Computed values

compound, case, functional, remark, mean Fermi velocity [10⁵ m/s]
delta′-Al₃Li, +6.75% shear strain between [001] and [110], PBE, doubtful, 11.42